Simulation summary

We ran HSE on In$_{6}$Mg$_{5}$Sr (010) (Cmmm) (21.2 Å thick film) (remark: doubtful: it includes the strain energy of another functional's geometry) and found that its surface energy γ is 0.7 J/m2.
When antifluorite Mg$_{2}$C (111) (9.4 Å thick film) is calculated with PET-OMAD-S (machine-learned potential), the surface energy γ is 0.9 J/m2.
We ran r²SCAN+rVV10 on lead at the palladium position (PbPd) (site 3 of 3) in Pd$_{3}$HfTe$_{7}$Se (P3m1) (substituted fraction x = 1/9) and found that its substitution energy is 0.8 eV.
When NbCaB$_{4}$ (P6/mmm) is calculated with SevenNet-l3i5 (machine-learned potential), the formation energy from the elements is -0.6 eV atom⁻¹.
When Mg3HgO2S2 (C2) is calculated with GGA-PBEsol, the polycrystalline longitudinal sound velocity is 4.967 km s⁻¹, the v$_{t}$ (polycrystal) is 2.260 km s⁻¹ and the elastic-constant Debye temperature T$_{D}$ is 292.7 K.
When Pd substituting for Co (11-fold site) in Co3Zn2Ge2 (R-3m) (1 in 12) is calculated with r²SCAN, the density of states N(E) averaged over approximately E$_{F}$ ± 0.4 eV is 0.596 states/eV per atom.
When a neutral carbon vacancy defect (VC) (site 4 of 7) in Sn$_{2}$Si$_{6}$C$_{7}$Ge (Cm) (32-atom host supercell) is calculated with HSE, the density of states N(E) averaged over approximately E$_{F}$ ± 0.4 eV is 0.086 states/eV per atom.
We ran r²SCAN+D3(BJ)-ATM on neutral antisite aluminum on the antimony sublattice (AlSb) in Al$_{2}$GaAs$_{2}$Sb (Imm2) (relative to the pure elements, supercell of 30 atoms) and found that its energy of formation is 2.6 eV.
When Ni5ZnP (P4/mmm) is calculated with v2-sregTM, the density of states N(E) averaged over approximately E$_{F}$ ± 0.4 eV is 0.948 states/eV per atom.
When the (10-10) surface of MgPdGa (P-62m) (8.5 Å film) is calculated with r²SCAN+SOC (remark: doubtful: it includes the strain energy of another functional's geometry), the surface energy γ is 1.1 J/m2.
We ran revPBE0 on Hg$_{3}$MgCa$_{2}$O$_{6}$ (C2/m) and found that its calculated E$_{gap}$ is 4.5 eV.
We ran r²SCAN on a neutral nickel vacancy defect (VNi) in AuNi$_{4}$Sc (F-43m) (24-atom host supercell) and found that its mean outward relaxation of the nearest neighbours around the defect is -0.022 Å and its maximum atomic displacement in the host lattice is 0.025 Å.
When a (111) thin film of Rh$_{3}$Ta (~11 Å thick) is calculated with WC, the density of states N(E) averaged over approximately E$_{F}$ ± 0.2 eV is 0.821 states/eV per atom.
We ran r²SCAN+D3(BJ) on a 2D sheet of Pt$_{3}$HfS$_{8}$ (C2/m) (2 layers thick) and found that its m$_{e}$* is 0.31 m0.
We ran r²SCAN on Na substituting for Ca in Ba2CaTaO6 (C2/m) (1 in 4) and found that its density of states N(E) averaged over approximately E$_{F}$ ± 0.4 eV is 0.934 states/eV per atom.
When iron at the iridium position (FeIr) (next to 6 Hf, 4 Ir and 2 Mg) in Ir$_{6}$Hf$_{5}$Mg (C2/m) (substituted fraction x = 1/12) is calculated with r²SCAN, the substitution energy is 1.8 eV.
We ran SevenNet-l3i5+D3(BJ) (machine-learned potential) on GaAlFe$_{2}$K$_{2}$H$_{12}$ (C2) (remark: doubtful: it relaxed to a cell whose proportions differ from the given one's by over 8%) and found that its bulk modulus is 39 GPa.
We ran r²SCAN+rVV10 on neutral helium in an interstitial position (He$_\text{i}$) in FeTeSe (P2/m) (relative to the pure elements, supercell of 24 atoms) (remark: doubtful: it includes the strain energy of another functional's geometry) and found that its energy of formation is 2.0 eV.
We ran r²SCAN on GaZnFe$_{4}$ (110) (C2/m) (10.5 Å thick film) and found that its density of states N(E) averaged over approximately E$_{F}$ ± 0.2 eV is 0.445 states/eV per atom and its spin polarization near the Fermi level is -22.33 %.
We ran TM on L21 Fe$_{2}$MnSi and found that its density of states N(E) averaged over approximately E$_{F}$ ± 0.4 eV is 0.750 states/eV per atom, its spin polarization near the Fermi level is 90.65 % and its largest local magnetic moment (spin contribution) is 2.416 Bohr magnetons.
When Cs$_{3}$FrH$_{4}$O$_{4}$ (P1) is calculated with HSE12s (remark: doubtful: it includes the strain energy of another functional's geometry), the ΔE$_{mix}$ vs. Cmc21 FrHO and Cmc21 CsHO is 0.841 meV/atom.
When neutral antisite indium on the silver sublattice (InAg) (6-fold site) in In$_{3}$Ag$_{8}$Sr$_{3}$ (C2/m) (relative to the pure elements, supercell of 28 atoms) is calculated with r²SCAN+SOC (remark: doubtful: it includes the strain energy of another functional's geometry), the energy of formation is -0.4 eV.
When TiMo3Se7Te (P1) is calculated with HISS, the density of states N(E) averaged over approximately E$_{F}$ ± 0.4 eV is 0.206 states/eV per atom.
When WTi$_{2}$C$_{2}$ (R3m) is calculated with r²SCAN, the density of states N(E) averaged over approximately E$_{F}$ ± 0.4 eV is 0.275 states/eV per atom.
When copper at the nickel position (CuNi) (site 3 of 3) in Ni$_{6}$PdCo (Cmmm) (substituted fraction x = 1/24) is calculated with r²SCAN+rVV10 (remark: doubtful: it includes the strain energy of another functional's geometry), the substitution energy is 0.2 eV.
We ran vdW-DF3-opt1 on a neutral germanium vacancy defect (VGe) (site 1 of 14) in ordered Sn$_{0.0625}$Ge$_{0.875}$Si$_{0.0625}$ (R3m) (relative to the pure elements, supercell of 48 atoms) (remark: doubtful: it includes the strain energy of another functional's geometry) and found that its energy of formation is 2.3 eV.
When the (101) surface of CsRh2As2 (I4/mmm) (3.8 Å film) is calculated with r²SCAN (remark: doubtful), the density of states N(E) averaged over approximately E$_{F}$ ± 0.2 eV is 0.959 states/eV per atom.
We ran HSE on Bi$_{2}$AcLi$_{2}$K (11-20) (P-3m1) (7.3 Å thick film) and found that its conduction band minimum below the vacuum level is 2.8 eV.
We ran HSE on GaCdNO (010) (Pca2$_{1}$) (13.8 Å thick film) and found that its calculated minimum direct band gap is 1.818 eV.
We ran HSE12s on a neutral titanium vacancy defect (VTi) in TiCuO$_{3}$ (P-1) (30-atom host supercell) and found that its calculated gap between the highest occupied and lowest unoccupied levels is 1.578 eV, its total magnetic moment per cell is 0.000 Bohr magnetons and its largest local magnetic moment (spin contribution) is 0.824 Bohr magnetons.
We ran GGA-PBEsol on Fe$_{8}$Zr$_{2}$SiGe$_{3}$ (Amm2) and found that its average volume per atom is 13 Å3/atom.
We ran PET-OMAD-S (machine-learned potential) on SnAu$_{8}$ (110) (I4/mmm) (12.5 Å thick film) and found that its surface energy γ is 1.2 J/m2.